Computed values

* film of nitrogen-terminated, (111)-oriented rock-salt TiN, 11 atomic planes thick, between two (110) faces of C11b-phase MoSi₂, bottom layer first, near-coincidence cell with 3, 7 and 3 surface unit cells, strain no more than 0.8%, twist angles between neighbouring crystals' close-packed directions θ1 = 19°, θ2 = 19°: r²SCAN (remark: an idealized interface) net Bader charge per unit area of the lower MoSi₂ 10.7 e/nm², net Bader charge per unit area of the TiN -21.4 e/nm², net areal Bader charge of the upper MoSi₂ layer 10.7 e/nm²
* film of nitrogen-terminated, (111)-oriented rock-salt TaN, 7 atomic planes thick, between two (110) faces of C11b-phase MoSi₂, bottom layer first, near-coincidence cell with 3, 7 and 3 surface unit cells, strain no more than 3.3%, twist angles between neighbouring crystals' close-packed directions θ1 = 19°, θ2 = 19°: r²SCAN (remark: an idealized interface) net Bader charge per unit area of the lower MoSi₂ 6.1 e/nm², net Bader charge per unit area of the TaN -12.2 e/nm², net areal Bader charge of the upper MoSi₂ layer 6.1 e/nm²
* C11b MoSi2(110) / CsCl-type IrAl(110) junction, bottom-up sequence, lattice matching 8:11 (surface cells), largest strain 2%, in-plane rotation of close-packed rows 13° per successive crystal: r²SCAN (remark: an idealized interface) net Bader charge per unit area of the lower MoSi₂ 0.4 e/nm², net areal Bader charge of the upper IrAl layer -0.4 e/nm²